compound; case; theory; remark; result
In-Zn-O in the amorphous phase (In:Zn at. ratio 1:3); 18 In atoms, defect-free, quenched sample 6; LAK on r2SCAN geometries; "such values missed their lab check, which had only other elements; a learned potential made the glass"; "overall mean magnitude of the ¹¹⁵In NMR quadrupolar coupling C_Q 183 MHz; mean abs(C_Q) of ¹¹⁵In (9 sites, In–O CN = 5) 157 MHz; mean abs(C_Q) of ¹¹⁵In (8 sites, In–O CN = 6) 200 MHz"
a-InGaZnO (In:Ga:Zn = 1:1:4); 12 In atoms, defect-free, quenched sample 5; r2SCAN with semicore states; "such values missed their lab check, which had only other elements; a learned potential made the glass"; "overall mean magnitude of the ¹¹⁵In NMR quadrupolar coupling C_Q 188 MHz; mean abs(C_Q) of ¹¹⁵In (8 sites, In–O CN = 5) 194 MHz; mean abs(C_Q) of ¹¹⁵In (3 sites, In–O CN = 6) 169 MHz"
amorphous In-Ga oxide (In:Ga = 1:2); 24 In atoms, defect-free, quenched sample 6; r2SCAN with semicore states; "such values missed their lab check, which had only other elements; a learned potential made the glass"; "overall mean magnitude of the ¹¹⁵In NMR quadrupolar coupling C_Q 227 MHz; mean abs(C_Q) of ¹¹⁵In (9 sites, In–O CN = 5) 276 MHz; mean abs(C_Q) of ¹¹⁵In (14 sites, In–O CN = 6) 208 MHz"
a-InGaZnO (In:Ga:Zn = 2:1:3); 24 In atoms, defect-free, quenched sample 4; LAK on r2SCAN geometries; "such values missed their lab check, which had only other elements; a learned potential made the glass"; "overall mean magnitude of the ¹¹⁵In NMR quadrupolar coupling C_Q 204 MHz; mean abs(C_Q) of ¹¹⁵In (11 sites, In–O CN = 5) 214 MHz; mean abs(C_Q) of ¹¹⁵In (13 sites, In–O CN = 6) 196 MHz"